With r2SCAN meta-GGA, we obtain for Pd$_{4}$Pt$_{4}$Au intermetallic (No. 139) a field gradient Vzz (Pt) of 0.20 ×10²¹ V/m² and a field gradient's asymmetry (Pt) of 0.72.

With r2SCAN meta-GGA, we obtain for VRh$_{4}$Ge$_{2}$ (vanadium rhodium germanide) (No. 166) a field gradient Vzz (V) of 8.60 ×10²¹ V/m², a field gradient's asymmetry (V) of 0.05, a quadrupole coupling size (V) of 10.8 MHz, a highest NQR line (V) of 2.32 MHz, a field gradient Vzz (Ge) of 0.76 ×10²¹ V/m² and a field gradient's asymmetry (Ge) of 0.03.

Calculations on Cs$_{2}$HgIn$_{2}$Cl$_{6}$ (cesium mercury indium chloride) (No. 2) with r²SCAN+rVV10 yield a field gradient Vzz (Hg) of 5.85 ×10²¹ V/m² and a field gradient's asymmetry (Hg) of 0.81.

Calculations on Ca$_{8}$RhAu$_{2}$ intermetallic (No. 12) with r2SCAN meta-GGA yield a field gradient Vzz (Au) of 7.43 ×10²¹ V/m², a field gradient's asymmetry (Au) of 0.77, a quadrupole coupling size (Au) of 98.2 MHz and a highest NQR line (Au) of 53.7 MHz.

Calculations on Nb$_{6}$Mo$_{5}$Pt intermetallic (No. 71) with r2SCAN meta-GGA yield a field gradient Vzz (Pt) of 4.65 ×10²¹ V/m² and a field gradient's asymmetry (Pt) of 0.21.

With r2SCAN meta-GGA, we obtain for YSc$_{2}$AuO (yttrium scandium gold oxide) (No. 123) a field gradient Vzz (Y) of 0.57 ×10²¹ V/m².

Calculations on Sr2PtAu (Amm2) with r2SCAN meta-GGA yield a field gradient Vzz (Pt) of 11.4 ×10²¹ V/m², a field gradient's asymmetry (Pt) of 0.54, a field gradient Vzz (Au) of 17.6 ×10²¹ V/m², a field gradient's asymmetry (Au) of 0.59, a quadrupole coupling size (Au) of 233 MHz and a highest NQR line (Au) of 123 MHz.

With r2SCAN meta-GGA, we obtain for Sc$_{2}$RuAu intermetallic (No. 123) a field gradient Vzz (Au) of -12.0 ×10²¹ V/m², a field gradient's asymmetry (Au) of 0.00, a quadrupole coupling size (Au) of 159 MHz and a highest NQR line (Au) of 79.4 MHz.

With r2SCAN meta-GGA, we obtain for La$_{3}$Co$_{7}$Pt$_{2}$ intermetallic (No. 166) a field gradient Vzz (Pt) of -18.7 ×10²¹ V/m² and a field gradient's asymmetry (Pt) of 0.00.

With r2SCAN meta-GGA, we obtain for BaAuZn$_{2}$Al intermetallic (No. 44) a field gradient Vzz (Au) of 14.7 ×10²¹ V/m² and a field gradient's asymmetry (Au) of 0.30.

Calculations on Pd$_{8}$AuSi$_{2}$ (palladium gold silicide) (No. 71) with r2SCAN meta-GGA yield a field gradient Vzz (Au) of 2.49 ×10²¹ V/m², a field gradient's asymmetry (Au) of 0.09, a quadrupole coupling size (Au) of 32.9 MHz and a highest NQR line (Au) of 16.5 MHz.

With r²SCAN+rVV10, we obtain for SrPtBi$_{3}$ intermetallic (No. 31) a field gradient Vzz (Pt) of -6.35 ×10²¹ V/m² and a field gradient's asymmetry (Pt) of 0.53.

With r2SCAN meta-GGA, we obtain for Fe$_{2}$Pt intermetallic (No. 141) a field gradient Vzz (Pt) of -1.07 ×10²¹ V/m² and a field gradient's asymmetry (Pt) of 0.54.

Calculations on BaPtZnIn2 (P4/nmm) with r2SCAN meta-GGA yield a field gradient Vzz (Pt) of -7.88 ×10²¹ V/m² and a field gradient's asymmetry (Pt) of 0.00.

With r2SCAN meta-GGA, we obtain for Lu3Os4Si13 (Pm-3n) a field gradient Vzz (Os) of -3.06 ×10²¹ V/m² and a field gradient's asymmetry (Os) of 0.00.

With r2SCAN meta-GGA, we obtain for La$_{6}$Ag$_{3}$Au intermetallic (No. 11) a field gradient Vzz (Au) of 14.2 ×10²¹ V/m², a field gradient's asymmetry (Au) of 0.91, a quadrupole coupling size (Au) of 188 MHz and a highest NQR line (Au) of 106 MHz.